[r²SCAN] Zr4VC2N3 [Imm2], neutral C-on-N antisite (site 3 of 3), 30-atom cell, from the pure elements: ΔE_f = 1.7 eV
[HSE] (110)-oriented Zr₃NbN₃ surface [Cmcm], thickness t = 12.6 Å: electronic DOS in a window of about ±0.2 eV centered on the Fermi energy = 0.477 states/eV per atom
[mBEEF] ScZrTe [P4/nmm], Hf on the Sc site (Hf(Sc)), substitution level 1/8: electronic DOS in a window of about ±0.4 eV centered on the Fermi energy = 0.653 states/eV per atom
[r²SCAN] TiRh₃ [Pm3̄m], Mo on the Rh site (Mo(Rh)), substitution level 1/24: ΔE_sub = 1.0 eV
[GGA-PBEsol] KCa₂BiO₅ [Immm]: conduction-band effective mass = 0.57 mₑ
[BEEF-vdW] β-tungsten diphosphide, Li on the W site (Li(W)), Li doping level: 12.5%: electronic DOS in a window of about ±0.4 eV centered on the Fermi energy = 0.261 states/eV per atom
[GAM] (001)-oriented V₂Au surface [C2/m], thickness t = 17.7 Å (remark: doubtful: it includes the strain energy of another functional's geometry): E_surf = 1.5 J/m2
[GGA-PBEsol] Ba₆RhSb₂ [P31m], neutral Rh interstitial (Rhᵢ), 27-atom host supercell: electronic DOS in a window of about ±0.4 eV centered on the Fermi energy = 0.701 states/eV per atom